Computed values

Au (110)/SrV2O6 (001) by r2SCAN+rVV10 → shortest distance across 2.27 Å, interface dipole 0.450 eV
film of Pt (001) on SnO2 (110) (rutile structure) by r2SCAN+rVV10 → spacing 1.57 Å
In0.8125Ga0.1875P/In0.9375Al0.0625P on InP(110) by HSE06+SOC → electron barrier from the first layer into the second 0.0844 eV, hole barrier from the first layer into the second 0.0734 eV, calculated first layer's gap 1.31 eV, calculated second layer's gap 1.47 eV
TaC (100)/Nb2GaC (0001) by r2SCAN+rVV10 → work of separation 4.03 J/m², shortest distance across 2.24 Å, contact potential -1.08 eV
Y0.8P0.2O1.7 gate dielectric on 4H-SiC by dielectric-dependent PBE0 (remark: a learned potential made the glass) → calculated insulator gap 6.32 eV
Al3Ir on amorphous ZrO2 by r2SCAN (remark: a learned potential made the glass) → work function of the parted electrode 4.09 eV, unrelaxed work of separation 2.30 J/m²
RuO2 (100) deposited on AgCoO2 (0001) by r2SCAN+rVV10 with HSE06 band edges (remark: this method failed a lab check: a barrier's change between two metals on one substrate) → electron barrier 1.50 eV, hole barrier 1.30 eV
Ta on CdTe(001) by r2SCAN with HSE06 band edges (remark: this method failed a lab check: a barrier's change between two contacts on one III–V crystal; this method failed a lab check: a barrier's change between two nitrides or other such compounds on Si or Ge) → electron barrier 0.578 eV, hole barrier 0.665 eV
Sr3BiN (110)/BaMg2P2 (0001) by r2SCAN+rVV10 → work of separation 1.00 J/m², shortest distance across 2.03 Å, interface dipole -1.29 eV
Si2N2O (110)/Ca3BN3 (110) heterostructure by r2SCAN+rVV10 with HSE06 band edges → valence offset (film less substrate) -2.75 eV, conduction offset (film less substrate) 2.61 eV
MnPt (001)/Ba2ZrO4 (001) by r2SCAN+rVV10 → shortest distance across 3.25 Å, interface dipole 1.82 eV
1T-TaSe2/1L HfS2 by r2SCAN+rVV10 with HSE06 band edges (remark: this method failed a lab check: a barrier's change between two contacts, against spectra) → electron barrier 0.326 eV, hole barrier 1.73 eV
Imm2 Cu2GeTe3(010) on Pm-3m MgAu(100) by r2SCAN+rVV10 → work of separation 1.08 J/m², shortest distance across 2.67 Å, contact potential 1.27 eV
TiN (100) deposited on rhombohedral InSe (0001), fit 2 by r2SCAN+rVV10 with HSE06 band edges (remark: this method failed a lab check: a barrier's change between two metals on one substrate) → electron barrier -0.444 eV, hole barrier 1.57 eV
L21 Cu2TiAl by r2SCAN → net moment 0.00 μB per atom
LuPd (110)/LaYO3 (100) by r2SCAN+rVV10 (remark: this method failed a lab check: work of separation) → work of separation 1.89 J/m²
SnSb2Te4 (0001)/InP (111)B by r2SCAN+rVV10 → work of separation 0.436 J/m², shortest distance across 3.14 Å, interface dipole -0.491 eV
R32 Ni3Se2(01-12) on P42/nmc ZrO2(100), fit 2 by r2SCAN+rVV10 with HSE06 band edges (remark: this method failed a lab check: a barrier's change between two metals on one substrate) → electron barrier 3.45 eV, hole barrier 2.24 eV
Al (111)/AlGaN2 (100) [wurtzite (11-20)] by r2SCAN+rVV10 → shortest distance across 1.92 Å, interface dipole -0.137 eV
La2TiO5 (100)/CuInS2 (110), fit 2 by r2SCAN+rVV10 → work of separation 1.32 J/m², shortest distance across 2.02 Å, interface dipole -1.60 eV
zinc-blende ZnS (F-43m, cubic) by HSE06 with spin-orbit coupling where it matters, at 300 K → density-of-states mass of the electrons in HSE06 0.20 mₑ
Mn5Si3-type Zr5Si3 (P6_3/mcm, hexagonal) by r2SCAN → energy of formation -0.87 eV per atom [measured: formation enthalpy -146.7 kcal/mol (298 K)]
NiF2 (100)/Mg2Si (110) heterostructure by r2SCAN+rVV10 with HSE06 band edges → valence offset (film less substrate) -3.69 eV, conduction offset (film less substrate) 1.76 eV
bilayer CaHI by r2SCAN+rVV10 → work of separation 0.237 J/m², shear stiffness 15.8 GPa/nm, gap between the layers' outermost nuclei 3.22 Å